Calculated properties

With r2SCAN, we obtain for SnGe2Si in I-42d (at 600 K) an a-axis lattice thermal conductivity of a single 100 nm grain of 6.1 W/m-K, a single-grain lattice thermal conductivity κl (b axis, 100 nm grain) of 6.1 W/m-K and a c-axis κph within one 100 nm crystallite of 4.8 W/m-K.
Calculations on FeIn2AlO6 in R3, #146 (temperature: 600 K) with r²SCAN+U yield an a-axis lattice thermal conductivity of a single 100 nm grain of 3.5 W/m-K, a single-grain lattice thermal conductivity κl (b axis, 100 nm grain) of 3.5 W/m-K and a c-axis κph within one 100 nm crystallite of 3.4 W/m-K.
Calculations on BiNiO(AsO4) in P-1 (at 300 K) with r²SCAN+U yield an a-axis lattice thermal conductivity of a single 100 nm grain of 3.0 W/m-K, a single-grain lattice thermal conductivity κl (b axis, 100 nm grain) of 3.2 W/m-K and a c-axis κph within one 100 nm crystallite of 3.0 W/m-K.
Calculations on IrBiP in P2_1/c, #14 (temperature: 600 K) with r2SCAN yield an a-axis lattice thermal conductivity of a single 100 nm grain of 5.3 W/m-K, a single-grain lattice thermal conductivity κl (b axis, 100 nm grain) of 6.3 W/m-K and a c-axis κph within one 100 nm crystallite of 5.5 W/m-K.